compound; system; functional; remark; activation energy from the adsorbed state [eV]; ΔE‡ relative to separated reactants [eV]; E(TS) − E(adsorbed products) [eV]; overall barrier E_b (biggest climb from any state to a downstream state, up to and including desorption) [eV]
α-cristobalite SiO₂(101) at a hydroxyl coverage of 4.9 nm⁻² (one OH per silanol Si); reaction O-H* + SnI4 → O-SnI3* + HI (first ligand exchange), 1.63 nm² cell; HSE06-D3(BJ)//r2SCAN+rVV10 with a ωB97M-V cluster correction; r2SCAN+rVV10 missed its lab check on barriers; 1.37; 0.43; 0.59; 1.37